We ran r2SCAN+U on MgFeVO4 [Imma] (remark: the magnetic order is undecided) and found that its largest atom-resolved magnetic moment is 3.93 μB and its μ_0M_s is 0.47 T.
When Ni4Co3MnSi4 [P6_3/mmc] is calculated with r²SCAN, the largest atom-resolved magnetic moment is 2.85 μB, the μ_0M_s is 0.00 T, the spin polarization ratio at the Fermi energy (absolute value) is 0.00 % and the magnetic energy difference ΔE = E_other − E_FM (lowest-energy other order) is -104 meV per magnetic atom.
We ran r2SCAN+U on FeLi2F4 [Cmcm] and found that its largest atom-resolved magnetic moment is 3.50 μB, its μ_0M_s is 0.00 T and its magnetic energy difference ΔE = E_other − E_FM (lowest-energy other order) is -1 meV per magnetic atom.
When Zn14Co3Y2 [R-3m] is calculated with r²SCAN, the largest atom-resolved magnetic moment is 1.52 μB, the μ_0M_s is 0.00 T, the spin polarization ratio at the Fermi energy (absolute value) is 0.00 % and the magnetic energy difference ΔE = E_other − E_FM (lowest-energy other order) is -20 meV per magnetic atom.